Formula	Space group	Case	Theory	Remark	Result
Rh(acac)3 adsorbed on Rh(111) precovered with 2.5 CH3 per nm²	-	1.57 nm² cell, acac: acetylacetonate	RPBE//rev-vdW-DF2	the same calculation in rev-vdW-DF2 missed its lab check on clean surfaces; the search may have missed a lower arrangement of the layer	chemisorption or physisorption energy (negative if bound) 1.67 eV; adsorption energy penalty vs. the clean surface (positive = weaker binding) 0.12 eV
HF-mediated In–P bond scission in the InP model cluster In(OH)2(H2O)-PH2 in water	-	microsolvated by 3 extra waters, 1 mol/L etchant, metal binds the entering ligand first	DLPNO-CCSD(T)/CBS//B3LYP-D4 plus ωB97M-V/SMD solvation	this method missed its lab check; the metal has fewer neighbors than in many solids, so may react far more easily than its film; the metal may hold too few waters; ωB97M-V's barriers on metals are below measured ones	Gibbs free energy barrier at 25 °C (largest rise from the reactants or any preceding minimum, including off-path minima) 85.3 kJ/mol; decadic logarithm of the Eyring–Polanyi rate per bond in s⁻¹ at 25 °C with etchant at 1 mol dm⁻³ -2.2
zinc-blende SiGe	F-43m	Nb on Si's site, an ordered alloy, net spin 0 μB at charge +1 and 1 μB at charge 0	HISS	one charge would lose its carrier to a band; such values missed their lab check	reorganization energy in charge state +1, from the optimized geometry of charge state 0 0.03 eV; reorganization energy in charge state 0, from the optimized geometry of charge state +1 0.62 eV
AuTe2I	Pmma, orthorhombic	r2SCAN-relaxed structure, b < c < a	HSE06	without dispersion, so weakly bound layers or chains may lie too far apart; its Fermi surface is small, so slight doping could change this greatly	areal ballistic conductance for transport normal to the (111) plane 0.0207 ×10¹⁵ S/m²
a-HfO2 with an OH site density of 6.7 sites/nm²	-	HfCl4 adsorbed on a full inhibitor layer of iodoethane (bound by EtI → C2H5* + I*; 1.7 per nm²), less one molecule per cell,, A = 1.19 nm², P = 10 Pa	transition-state theory on optB88-vdW//r2SCAN+rVV10	not checked against measurements; one patch of a glass that a learned potential made; with estimated vibrations	log10 θeq of the intact molecule at 250 °C, neglecting reactions 0.0
amorphous Ga2O3	-	O atom (of a hydroxyl; neighbours Ga at 1.88 Å (which has 4 O), Ga at 1.99 Å (5 O); H at 0.983 Å; 0.98 Å from the defect) at interstitial H (charge +1; as a hydroxyl; nearest metals Ga at 2.4 Å, Ga at 2.5 Å, Ga at 2.7 Å, Ga at 3.1 Å and Ga at 3.3 Å)	HSE06 ΔSCF on r2SCAN geometries	a learned potential made the glass; includes a lasting rearrangement of the glass; without the cell's charged background, about 0.2 eV higher per unit of positive charge	oxygen 1s core-level binding energy minus its mean value in the film without defects 1.26 eV
alpha-trisilicon tetranitride	P31c, trigonal	Ca substituting for Si, 6c Wyckoff site, 4 N neighbors, mean distance 1.74 Å	DD-RSH-CAM	-	nearest-neighbour Ca–N distance, charge state +4 2.31 Å; Ca off-site displacement, q = +4 1.94 Å; nearest-neighbour Ca–N distance, charge state 0 2.30 Å; Ca off-site displacement, q = 0 2.13 Å; nearest-neighbour Ca–N distance, charge state -1 2.25 Å; Ca off-site displacement, q = -1 1.98 Å
MgPd5P (magnesium palladium phosphide)	P4/mmm, tetragonal	r2SCAN-relaxed structure	r2SCAN with spin–orbit coupling	-	areal ballistic conductance for transport normal to the (001) plane 0.449 ×10¹⁵ S/m²; areal ballistic conductance for transport normal to the (100) plane 0.334 ×10¹⁵ S/m²; areal ballistic conductance for transport normal to the (110) plane 0.357 ×10¹⁵ S/m²; areal ballistic conductance for transport normal to the (101) plane 0.402 ×10¹⁵ S/m²; areal ballistic conductance for transport normal to the (111) plane 0.398 ×10¹⁵ S/m²